{"formula": "unsupported (111) nanosheet of 5 cation layers taken from the cubic P-43m polymorph of ZrO2", "case": "at -1.5% biaxial strain, bare, held to its symmetry", "xc": "one-shot HSE06 on r²SCAN+rVV10 orbitals and geometries", "remark": "not checked against measurements", "relative energy of the identically strained bulk counterpart (unstrained monoclinic P21/c bulk taken as zero) [meV per cation]": 135.5}
{"formula": "a free-standing (010) film of 6 cation layers cut from polar orthorhombic (Pca21) HfO2", "case": "polar axis c, at +1.5% biaxial strain, bare", "xc": "PBEsol on r²SCAN+rVV10 geometries", "remark": "not checked against measurements", "relative energy of the identically strained bulk counterpart (unstrained monoclinic P21/c bulk taken as zero) [meV per cation]": 78.4}